formula; symmetry; theory; atomic volume [Å³/atom]
ZnGePAs; P3m1; PET-OMAD-S (machine-learned potential); 21.2